Simulation summary

r2SCAN+rVV10 predicts that tetragonal SrSe·2H2O (space group P4mm) has a net magnetic moment μ of 0.0 μ_B/atom.
PBE predicts that trigonal TmPd5In3 (space group P3m1) has a formation energy from the elements of -0.6 eV/atom.
r2SCAN+U gives monoclinic VH2P3O10 (space group P21/c) a rigidity modulus of 26.2 GPa and an elastic modulus (E) of 62 GPa.
r2SCAN predicts that rhombohedral NaSr4N2I3 (space group R3m) has a computed direct band gap of 2.41 eV.